First-principles data

We ran r2SCAN on La$_{2}$CuAu in No. 38 and found that its DOS near E$_{F}$ (about ±0.2 eV) is 0.706 states/eV per atom, its mean Fermi speed is 3.789 10⁵ m/s, its Drude plasma energy ħω_p averaged over directions is 3.617 eV and its direction-averaged ρλ is 18.60 10⁻¹⁶ Ω m². When Cu$_{2}$GeS$_{2}$Se in No. 44 ((001) in-plane biaxial strain of +0.5%) is calculated with WC, the DOS near E$_{F}$ (about ±0.2 eV) is 0.067 states/eV per atom. When Re$_{3}$Si$_{4}$ in No. 139 is calculated with HSE06, the DOS near E$_{F}$ (about ±0.2 eV) is 0.320 states/eV per atom. When AuSn in P21/m is calculated with optPBE-vdW, the DOS near E$_{F}$ (about ±0.2 eV) is 0.460 states/eV per atom and the mean Fermi speed is 9.642 10⁵ m/s.